Simulation summary

With CCSD(T)//ωB97X-D3(BJ), we obtain for the gas-phase dissociative ionization e⁻ + Al(NEtMe2) → Al + NEtMe2⁺ + 2 e⁻ (remark: not checked against measurements) a 0 K thermochemical threshold energy of 8.36 eV.
Calculations on C₂H⁻ formation from gaseous C₂H₂ by electron-induced ion-pair dissociation with loss of H⁺ (parent molecule: acetylene) with r2SCAN-D4//ωB97X-D3(BJ) (remark: not checked against measurements) yield a 0 K thermochemical threshold energy of 16.29 eV.